DFT results

We ran DFT (r2SCAN) on an O atom (neighbours Ga at 1.83 Å (which has 4 O), Zn at 2.02 Å (4 O), In at 2.11 Å (5 O); 2.98 Å from the defect) at interstitial H (charge -1; as H on metal; nearest metals Ga at 1.5 Å, Ga at 2.5 Å, Zn at 2.8 Å, Ga at 3.3 Å and Ga at 3.4 Å) in low-density amorphous structure of InGaZnO₄ at 5.53 grams per cubic centimetre (remark: such values missed their lab check; a learned potential made the glass; usually not the lowest form at this charge; includes a lasting rearrangement of the glass) and found that its oxygen-17 quadrupolar coupling C_Q is 2.76 MHz and its quadrupolar asymmetry parameter η_Q is 0.43.
When the reaction Co(tmeda)Cl* → CoCl* + tmeda* on Al/Co-terminated CoAl(110) (tmeda: tetramethylethylenediamine) is calculated with rev-vdW-DF2 (remark: this method missed its lab check; only an estimate, as no saddle converged), the forward barrier E_a,fwd, referenced to the adsorbed reactant is 0.61 eV.
When the reaction PC4H11O3* → PC4H10O2* + HO* at a full inhibitor layer of butylphosphonic acid (bound by BuPO3H2 → PC4H10O3* + ½ H2; 5.4 per nm²) on clean W(110) surface (simulation cell cross-section 1.48 nm²) is calculated with rev-vdW-DF2//r²SCAN+rVV10 (remark: r2SCAN+rVV10 missed its lab check on layers' densities and losses; an unconfirmed saddle; other bonds change too; the initial surface has a lower form), the energy barrier is 0.52 eV.
When a Zn atom (bonded to 5 O; to 4 O without the defect; 2.51 Å from the defect) at interstitial H (charge +1; as a hydroxyl; nearest metals Zn at 2.5 Å, Zn at 2.5 Å, Zn at 2.5 Å, In at 2.6 Å and In at 2.7 Å) in In-Ga-Zn oxide (amorphous, 2:1:2 metal atomic ratio) is calculated with LAK on r²SCAN geometries (remark: such values missed their lab check; a learned potential made the glass; the structure isn't a minimum in HSE06), the ⁶⁷Zn quadrupolar coupling constant C_Q is 9.6 MHz.
When the gas-phase dissociative ionization e⁻ + iPrCpH → C5H5⁺ (SMILES [C]1=CC=CC1) + iPr + 2 e⁻ (parent molecule: 1-isopropylcyclopentadiene) is calculated with r²SCAN-D4//ωB97X-D3(BJ) (remark: a ground state's spin is unsure), the thermochemical reaction threshold ΔE(0 K) is 12.45 eV.
We ran DFT (PBEsol) on Sc-doped wurtzite AlN with Sc on 41.7% of cation sites ((0001) film, in-plane biaxial strain +2%, a single quasi-random Al₂₈Sc₂₀N₄₈ configuration) (remark: not checked against measurements) and found that its lattice parameter a is 3.385 Å and its c-axis length is 4.705 Å.
When an isolated 0.72 nm thick (100) slab of cubic Cu (Fm3̄m) (4 atomic layers thick, top surface covered by an ordered fluorine overlayer at 7.8 atoms nm⁻², T = 300 K, current ∥ [011]) is calculated with PBEsol on rescaled r²SCAN geometries (remark: not checked against measurements), the ballistic-limit G/W (chemical potential shift Δμ = -0.2 eV) is 7.38 G₀/nm, the ballistic-limit G/W (chemical potential shift Δμ = -0.1 eV) is 7.04 G₀/nm, the ballistic-limit G/W (chemical potential shift Δμ = +0.1 eV) is 5.23 G₀/nm and the ballistic-limit G/W (chemical potential shift Δμ = +0.2 eV) is 4.73 G₀/nm.
We ran LAK on r²SCAN geometries on a Zn atom (with a share of the trapped electrons; neighbours O at 1.89, 2.00 and 2.20 Å; nearest metal Ga at 2.35 Å; 4.73 Å from the defect) at interstitial H (charge -1; as a hydroxyl; nearest metals Zn at 2.4 Å, Zn at 2.4 Å, Zn at 2.4 Å, Ga at 2.9 Å and Zn at 2.9 Å) in amorphous Ga-Zn-O with Ga:Zn = 1:5 (remark: such values missed their lab check; a learned potential made the glass; metals trap two of the electrons, and in HSE06 such forms are almost never as stable as charge +1) and found that its ⁶⁷Zn quadrupolar coupling constant C_Q is -27.9 MHz and its quadrupolar asymmetry parameter η_Q is 0.72.
We ran transition-state theory on optB88-vdW//r²SCAN+rVV10 on the reaction Hf(NMe2)4 → C8H23HfN4* + H* (by C-H scission, on the surface's metal atoms; Hf(NMe2)4 = tetrakis(dimethylamido)hafnium) at a full inhibitor layer of acetic acid (bound by AcOH → C2H3O2* + ½ H2; 5.6 per nm²) on clean TiN(100) surface (surface cell area 1.78 nm², p = 10 Pa) (remark: not checked against measurements; from a constrained structure, not a true saddle; with estimated vibrations) and found that its log10 of the reaction probability per impingement at T = 250 °C is -33.8.
When an O vacancy near the interface of amorphous HfO2 on amorphous InGaZn4O7 (6.6 Å into the amorphous InGaZn4O7 from interface 2, at a site bonded to 1 Ga + 1 In + 2 Zn) is calculated with DFT (r2SCAN) (remark: one site in one model; shallow levels aren't counted; a lower structure may be missing), the charge state stable throughout the band gap of amorphous InGaZn₄O₇ is 2 e.
When MoI adsorbed on Si-terminated Mo5Si3(110) is calculated with rev-vdW-DF2, the Bader net charge Q_ads is -0.20 e, the adsorbate-induced work function change, one adsorbate per 1.01 nm² is -0.46 eV and the highest-frequency harmonic mode of the adsorbate is 216 cm⁻¹.
We ran RPBE//rev-vdW-DF2 on PF on Co/Si-terminated CoSi(100) (remark: the same calculation in rev-vdW-DF2 missed its lab check) and found that its formation energy w.r.t. HF(g) + PH₃(g) + H₂(g) is -0.54 eV.
When interstitial F at the metastable form of the coincidence interface of tetragonal MoSi2(110) with O-terminated α-quartz SiO2(0001) (1.59 nm² of interface per solute atom, surface cell ratio 9:7, relative rotation 19°, residual SiO₂ strain 4.4% / 4%) is calculated with DFT (PBEsol) (remark: not checked against measurements; an idealized interface, with no sites tried inside the SiO2; the partner has distorted; the clean interface may be only metastable), the E_seg at the most stable site, relative to a bulk MoSi₂ interstitial site (negative = bound) is -6.87 eV.
We ran ωB97X-D3(BJ) on gaseous PtCl2 (name: platinum dichloride) and found that its centre-to-ligand Pt–Cl distance is 2.159 Å and its Cl–Pt–Cl angle is 180 deg.
When *CHCHCHC → *CCHCHC + *H over Rh(111) is calculated with optB88-vdW//rev-vdW-DF2 (remark: not checked against measurements), the ΔE_rxn (species adsorbed separately) is -0.21 eV.
When wurtzite GaN alloyed with Sr and Ti at 8.33% and 8.33% of the cation sites, respectively (zero pressure, one Ga₄₀Sr₄Ti₄N₄₈ SQS, single-domain state) is calculated with r²SCAN+rVV10 (remark: not checked against measurements), the e33 is 0.84 C m⁻², the e31 is -0.34 C m⁻², the e15 is -0.32 C m⁻² and the clamped-film piezoelectric coefficient e31,f is -0.63 C m⁻².
When the reaction Zr* + 4 F* + 3 CH3OH(g) → Zr vacancy + ZrF(OCH3)3(g) + 3 HF(g) at a top Zr atom (originally bonded to 6 F) on (100) crystal plane of beta-phase ZrF₄, as a surface (1.54 nm^2 surface supercell) is calculated with r²SCAN+rVV10 (remark: this method missed its lab check on which materials etch), the overall reaction energy per atom removed is 4.81 eV.
When 2,2,6,6-tetramethyl-3,5-heptanedione (enol) adsorbed on bare Co(0001) (molecularly adsorbed at 0.68 per nm²) is calculated with vdW-DF2 (remark: the same calculation in r2SCAN+rVV10 missed its lab check), the E_ad (negative values indicate attraction to the surface) is -0.11 eV.
We ran DFT (PBEsol) on Cr-doped wurtzite AlN with Cr on 33.3% of cation sites (no applied stress, one quasirandom Al₃₂Cr₁₆N₄₈ supercell, lowest-energy route found for polarity inversion of 48 f.u., path unconstrained) (remark: not checked against measurements; a structure has almost no gap, so the k-mesh may be too coarse; the saddle is unconfirmed; an electronic state is unsure) and found that its ferroelectric switching energy barrier is 77.8 meV per formula unit.
When the zinc interstitial in diamond-cubic Ge (Fd3̄m) is calculated with hybrid DFT (HSE06) (remark: an unsure finite-size correction; a charge may not be stable; a lower state may be missing; spin-orbit coupling matters here, and is left out; this method missed its lab check), the (2+/+) thermodynamic transition level above the valence band edge is 0.11 eV and the (2+/+) thermodynamic transition level below the conduction band edge is 0.65 eV.
When the first transition state in the aqueous cleavage of the Si-O bond of Si(OSiH3)2(OH)-OSiH3 (a cluster model of SiO2) by H2O2 (keeping its O-O bond) (3 further explicit waters, etchant at 1 mol/L, associative path; at this point: Si-O forms and H transfer) is calculated with ωB97M-V/SMD//B3LYP-D4, the bond order (Wiberg) of the Si–O linkage to the departing fragment is 0.57, the IAO atomic charge at the Si centre is 1.86 e, the intrinsic atomic orbital (IAO) charge of the departing oxygen is -1.02 e and the Si-O Wiberg bond order (forming bond) is 0.39.
When the etch step (*N)2SiF2 + COF2(g) → (*N)SiF3 + *N(COF) (COF2 breaking the Si-N back bond; once the site has reacted with 1 HF; the site also has a dative bond to *NH2) on (0001)-oriented β-Si₃N₄ covered by NH₂ and NH species at respective areal densities of 6.0 and 6.0 per nm² (supercell cross-section 1.50 nm²) is calculated with r²SCAN+rVV10 (remark: not checked against measurements), the energy change on adsorption of the intact reactant (negative if bound) is -0.48 eV and the reaction energy from separated reactants to product is -0.19 eV.
When gaseous Ti(OiPr)2 (name: diisopropoxotitanium) is calculated with ωB97M-V//ωB97X-D3(BJ) (remark: the singlet is spin-contaminated, so the true gap is probably about twice this), the electronic energy of the singlet state with respect to the triplet state is 0.29 eV.
We ran transition-state theory on PBE0-D3(BJ) on the gas-phase reaction Zr(OtBu)4 + HF → ZrF(OtBu)3 + tBuOH (remark: not checked against measurements; the saddle lies below the separated products; the reactants first form a complex; the barrier from the reactants' complex may be much higher) and found that its log10 of the effective first-order rate constant in s⁻¹ for 100 Pa of coreactant at 200 °C is 5.7, its log10 of the effective first-order rate constant in s⁻¹ for 100 Pa of coreactant at 300 °C is 4.8 and its log10 of the effective first-order rate constant in s⁻¹ for 100 Pa of coreactant at 400 °C is 4.2.
When phosphorus at the oxygen position in beta-Ga₂O₃ (C2/m) (P off-center from the threefold O site adjoining two tetrahedrally coordinated Ga, charge state +1, at 1×10²⁰ defects cm⁻³, excluding scattering by free carriers) is calculated with r²SCAN + T-matrix and Boltzmann transport (remark: this method missed its lab check on dopants that give free carriers), the mean phonon-defect scattering rate at 1.5 THz (mass perturbation only) is 0.018 ns⁻¹, the mean phonon-defect scattering rate at 2 THz (mass perturbation only) is 0.065 ns⁻¹, the mean phonon-defect scattering rate at 3 THz (mass perturbation only) is 0.35 ns⁻¹, the mean phonon-defect scattering rate at 4 THz (mass perturbation only) is 1.4 ns⁻¹ and the mean phonon-defect scattering rate at 6 THz (mass perturbation only) is 14 ns⁻¹.
We ran DFT (r2SCAN) on oxygen vacancy near the Al₂O₃/GaN(0001) interface (GaN(0001̄)/a-Al₂O₃, N face, interface 2, 4.7 Å into a-Al₂O₃, site coordinated by 3 Al) (remark: one site in one model; includes a wider rearrangement of the stack; a lower structure may be missing; the same calculation in HSE06 missed its lab check) and found that its effective correlation energy U for defect charge q = +1 is 0.41 eV.
When nickel-on-silicon-site plus silicon monovacancy pair in orthorhombic Ni₂Si (Pnma) is calculated with DFT (r2SCAN) (remark: not checked against measurements; uses lower magnetic states in which it wasn't relaxed), the migration volume ΔV_m along [010] is 1.0 Å^3, the Vineyard prefactor for migration along b is 11 THz and the magnitude of the imaginary frequency at the saddle point along b is 2.4 THz.
We ran HSE06-D3(BJ)//r²SCAN+rVV10 on Si2Cl6 adsorbed on methylated amorphous SiO2 (a model of SiOCH), with 2.8 Si-CH3 and 1.4 OH per nm² (1.45 nm² cell) (remark: not checked against measurements; one patch of a glass that a learned potential made; the slab may have a lower form) and found that its E_ads of the molecule (negative = bound) is -0.71 eV.
When F interstitial in amorphous In-Ga-Zn-O (In:Ga:Zn = 2:1:1) (at a site where it rests at charge -1 as a fluoride ion, with F bonded to Ga at 2.03 Å, In at 2.31 Å, Zn at 2.32 Å, Fermi level at the conduction band minimum, against ½F2) is calculated with DD-PBE0 (remark: a learned potential made the glass; not checked against measurements; one site in one model), the formation energy in charge state -1 is -3.10 eV.
We ran LDA on r²SCAN+rVV10 geometries on a free-standing (1̄11) slab of monoclinic (P21/c) HfO₂ with 6 cation layers (clean surfaces, 1 Mg substituting for Hf and 1 O vacancy per 44 Å² cell, dopants in the central layers) (remark: not checked against measurements) and found that its solution energy (taking up rock-salt MgO and giving off monoclinic HfO2) is 2.163 eV per Mg and its absolute change on doping in the vacuum-level difference between the two faces is 0.18 eV.
We ran hybrid DFT (HSE06) on B on Si's site next to interstitial Fe in diamond cubic Si (Fd-3m) (charge +1, spin 2, about Cs symmetry, nucleus: Si with 4 Si at 2.36 to 2.42 Å and 1 Fe at 2.74 Å, 2.74 Å from the atom with the most spin) (remark: the isotropic part lacks core polarization) and found that its eigenvalue of A(²⁹Si) closest to zero is -5.28 MHz, its intermediate-magnitude principal value of the ²⁹Si hyperfine tensor is -6.98 MHz and its largest-magnitude principal value of the ²⁹Si hyperfine tensor is -10.2 MHz.
We ran CCSD(T)//ωB97X-D3(BJ) on gaseous Te(iPr) (name: isopropyltellurium) (remark: not checked against measurements; a structure keeps a stray imaginary mode) and found that its first vertical ionization energy is 8.11 eV, its adiabatic ionization energy is 8.09 eV, its electron affinity at the fixed neutral geometry is 1.73 eV and its electron affinity E(optimized neutral) − E(optimized anion) is 1.78 eV.